{"formula": "hexagonal Ba₂N", "sg": "P6₃mc", "xc": "optB86b-vdW", "density [g/cm³]": 4.73, "energy relative to the most stable decomposition products [meV atom⁻¹]": -15, "DOS(EF) [per eV per atom]": 0.83}
{"formula": "rhombohedral NiTh(BO₃)₂(101̄1) surface", "sg": "R3̄", "xc": "r2SCAN+U", "surface energy per unit area [J/m²]": 0.93}
{"formula": "orthorhombic YGe₃(111) surface", "sg": "Cmcm", "xc": "DFT (LDA)", "work function [eV]": 3.91}
{"formula": "wurtzite-stannite Cu₂MgSiS₄(010) surface", "xc": "DFT (r2SCAN)", "surface energy per unit area [J/m²]": 0.27}
{"formula": "hexagonal Cu₄S₃(112̄0) surface", "sg": "P6₃/m", "xc": "DFT (r2SCAN)", "work function [eV]": 5.76}
{"formula": "SrY4Si3O13", "sg": "P-3", "xc": "DFT (r2SCAN)", "volume [Å3/atom]": 12.5}
{"formula": "monoclinic Nb₃VO₁₀", "sg": "P2₁/c", "xc": "DFT (r2SCAN)", "modulus of rigidity [GPa]": 62, "E [GPa]": 159}
{"formula": "rhombohedral NaSr₃SbO₆", "sg": "R3̄c", "xc": "DFT (r2SCAN)", "modulus of rigidity [GPa]": 57, "E [GPa]": 144}
{"formula": "triclinic PdHf₁₁O₂₄", "sg": "P1", "xc": "DFT (r2SCAN)", "volume [Å3/atom]": 11.5}
{"formula": "monoclinic Na₂Tl₄Sr₉O₁₂", "sg": "C2/m", "xc": "r2SCAN+rVV10", "formation enthalpy [eV atom⁻¹]": -2.35}
{"formula": "orthorhombic BaUO₄", "sg": "Pbcm", "xc": "r2SCAN+rVV10", "volume [Å3/atom]": 16.0}
{"formula": "SnO2", "sg": "C2/m", "xc": "hybrid DFT (HSE06)", "calculated direct gap Eg^dir [eV]": 3.37, "density [g/cm³]": 6.55, "energy relative to the most stable decomposition products [meV atom⁻¹]": 60, "lab value": "SnO2 (P42/mnm): band gap 3.5 eV (n-type electrode); SnO2 (tetragonal, hexagonal or orthorhombic): density 6.95 g/cm³"}
{"formula": "Be3AlAsTe3", "sg": "P3m1", "xc": "r2SCAN+rVV10", "net magnetic moment μ [μ_B/atom]": 0.00}
{"formula": "orthorhombic Ni₂₃Pt₁₉", "sg": "Cmmm", "xc": "DFT (r2SCAN)", "remark": "the magnetic order is undecided", "net magnetic moment μ [μ_B/atom]": 0.63}
{"formula": "orthorhombic Nb₂SnB₃(010) surface", "sg": "Cmmm", "case": "slab: large", "xc": "RPBE", "H adsorption energy (RPBE) [eV]": 0.31}
{"formula": "Hf9N8Te8", "sg": "R-3m", "xc": "DFT (r2SCAN)", "volume [Å3/atom]": 19.8}
{"formula": "trigonal CuZr₈N₈S₅", "sg": "P3m1", "xc": "DFT (r2SCAN)", "volume [Å3/atom]": 14.8}
{"formula": "orthorhombic Cd(OH)F", "sg": "P2₁2₁2₁", "xc": "DFT (r2SCAN)", "modulus of rigidity [GPa]": 27, "E [GPa]": 73}
{"formula": "Cs2S", "sg": "I4/mcm", "case": "(211) surface", "xc": "r2SCAN+rVV10", "surface energy per unit area [J/m²]": 0.18}
{"formula": "monoclinic CaHg₃Cd₃O₆(OH)Cl", "sg": "Cm", "xc": "G0W0 with spin-orbit coupling", "calculated electronic band gap [eV]": 2.15}
{"formula": "monoclinic CsSc₁₆Hf₁₂B₆S₂₄", "sg": "P2/m", "xc": "r2SCAN+rVV10", "ECS flatness": 4.31, "fraction of the Wulff shape covered by the predominant {hkl} family [%]": 70, "E_form (5 nm NP) [eV atom⁻¹]": -1.681}
{"formula": "tetragonal Mg₄Te₂SeS", "sg": "I4̄2m", "xc": "r2SCAN+rVV10", "density [g/cm³]": 3.38, "energy relative to the most stable decomposition products [meV atom⁻¹]": 55, "crystal binding energy relative to isolated atoms [eV atom⁻¹]": 3.51}
{"formula": "orthorhombic Ti₂TaO₂N", "sg": "Pmm2", "xc": "DFT (r2SCAN)", "B0 [GPa]": 249}
{"formula": "tetragonal Hf(CN₂)₂", "sg": "P4₂/mnm", "case": "compare: mixture", "xc": "LDA against the same mixture relaxed again", "energy above the competing phase assemblage in the local-density approximation [meV atom⁻¹]": 60}